Calculated properties

Crystal; Symmetry; System; Theory; Result
Al3 As1 N2; No. 186; neutral Al vacancy defect (next to 1 N), 48-atom cell, chemical potentials of the pure elements; DFT (r2SCAN); formation energy -1.32 eV
Ag2 Ge1 Hg1 Se3 Te1; No. 8; (010) facet, 4.2 Å slab; DFT (PBEsol); surface energy 0.36 J/m²
Ca3Mg2Al; P4/mmm; (110) surface, 5.4 Å film; DFT (r2SCAN); surface energy 0.67 J/m²
Ag2 S3 Si1; No. 9; -; GW (G0W0@r2SCAN); "calculated widest gap near the Fermi level 2.290 eV; calculated gap between filled and empty levels 2.290 eV"